Simulation summary

When the reaction Mo(CO)6 → Mo(CO)5* + CO at a full inhibitor layer of butylphosphonic acid (bound by BuPO3H2 + OH* → PC4H10O3* + H2O; 3.4 per nm²) on a-SiO2 slab with 4.1 surface OH per nm² (1.45 nm² cell) is calculated with HSE06-D3(BJ)//r2SCAN+rVV10 (remark: not checked against measurements; from a constrained structure, not a true saddle; one patch of a glass that a learned potential made; the slab has a lower form), the TS energy relative to separated reactants is 1.77 eV, the reaction barrier from the adsorbed state is 2.59 eV and the shift of the transition-state energy by the inhibitor, inhibited less uninhibited surface, each at its best site is 1.52 eV.
When Si (space group Fd-3m) (in tension along [211], other stresses relaxed) is calculated with GGA-PBEsol, the true stress σ at a tensile strain of 15% is 18.4 GPa, the true stress σ at a tensile strain of 17.5% is 19.7 GPa, the true stress σ at a tensile strain of 20% is 20.3 GPa, the true stress σ at a tensile strain of 22.5% is 20.3 GPa and the true stress σ at a tensile strain of 23.8% is 20.3 GPa.